DFT results

When O2 adsorbed on Ru(10-15) precovered with 1.8 PhEt per nm² (1.69 nm² cell, PhEt: ethylbenzene) is calculated with r2SCAN+rVV10//rev-vdW-DF2 (remark: the same calculation in rev-vdW-DF2 missed its lab check on clean surfaces; an adsorbed state may be short-lived; only a state on top of the layer, and a chemisorbed one may have been missed; it may split as it lands), the energy of adsorption (negative = exothermic) is -0.30 eV.
We ran vdW-DF2 on pyridine adsorbate on pristine TaC(100) (coverage 0.78 per nm², intact) (remark: the same calculation in r2SCAN+rVV10 missed its lab check) and found that its adsorption energy, defined as E(adsorbate/surface) − E(surface) − E(free adsorbate) is -1.10 eV.
We ran rev-vdW-DF2 on SiF2I2 on Si/Ti-terminated Ti5Si3(0001) (remark: this method missed its lab check; the program warned about an electronic state; an adsorbate has partly split) and found that its energy of adsorption (negative = exothermic) is -2.69 eV and its formation energy relative to HF(g), SiH4(g), HI(g) and H2(g) is -6.45 eV.
When TiF4 adsorbed on the C2H5-precovered Al-terminated Al3Ti(110) surface (5.7 C2H5/nm²) (1.4 nm² cell) is calculated with optB88-vdW//rev-vdW-DF2 (remark: the same calculation in rev-vdW-DF2 missed its lab check on clean surfaces; the surface itself rearranges; the layer rearranges into a higher form than its reference, and a lower one may exist; an adsorbed state may be short-lived), the energy of adsorption (negative = exothermic) is -0.84 eV and the shift in adsorption energy vs. the clean surface (positive if weaker) is 1.63 eV.
We ran r2SCAN+rVV10 on CoCp2 adsorbed on bare bixbyite Y2O3(111) (coverage 0.52 per nm², intact) (remark: not checked against measurements; partly dissociated, with a bond stretched by over 18%) and found that its adsorption energy, defined as E(adsorbate/surface) − E(surface) − E(free adsorbate) is -1.30 eV.
We ran optB88-vdW//rev-vdW-DF2 on AlH(CH3)2 adsorbed on Al-terminated RuAl(100) precovered with 2.5 Me-amd per nm² (1.61 nm² cell, Me-amd: N,N'-dimethylacetamidinate) (remark: the same calculation in rev-vdW-DF2 missed its lab check on clean surfaces) and found that its energy of adsorption (negative = exothermic) is -1.79 eV.
We ran rev-vdW-DF2//r2SCAN+rVV10 on aniline adsorbed on Ge(111), with one H on each top Ge atom (coverage 0.80 per nm², intact) (remark: not checked against measurements) and found that its adsorption energy, defined as E(adsorbate/surface) − E(surface) − E(free adsorbate) is -0.39 eV.
When HiPr-amd adsorbed on Al-terminated Ni2Al3(10-11) (HiPr-amd: N,N'-diisopropylacetamidine) is calculated with r2SCAN+rVV10//rev-vdW-DF2 (remark: the same calculation in rev-vdW-DF2 missed its lab check), the energy of adsorption (negative = exothermic) is -2.45 eV and the E_f [CH4(g)/NH3(g)/H2(g) reference] is 5.15 eV.
When HCOOH/fluorinated β-Ga2O3(010) (F_t 2.9 nm⁻², F_br 8.7 nm⁻²) (coverage 0.73 per nm², intact) is calculated with r2SCAN+rVV10 (remark: not checked against measurements; the surface is metastable, as it has a lower form), the adsorption energy, defined as E(adsorbate/surface) − E(surface) − E(free adsorbate) is -1.68 eV.
We ran RPBE//rev-vdW-DF2 on Rh(100) with adsorbed SiH2Cl2 (remark: the same calculation in rev-vdW-DF2 missed its lab check; some starts fell apart, so it may be short-lived) and found that its energy of adsorption (negative = exothermic) is 0.39 eV and its E_f [HCl(g)/SiH4(g)/H2(g) reference] is -1.04 eV.
When Mo(acac)3 adsorbed on Mo(110) precovered with 4.6 CH3 per nm² (1.75 nm² cell, acac: acetylacetonate) is calculated with optB88-vdW//rev-vdW-DF2 (remark: the same calculation in rev-vdW-DF2 missed its lab check on clean surfaces), the energy of adsorption (negative = exothermic) is -3.47 eV and the shift in adsorption energy vs. the clean surface (positive if weaker) is 3.04 eV.
When SiH4 adsorbed on a silicon-terminated NiSi2(111) slab precovered with 13.0 nickel atoms per nm² (1.15 nm² cell) is calculated with rev-vdW-DF2 (remark: this method missed its lab check on clean surfaces), the energy of adsorption (negative = exothermic) is -1.53 eV.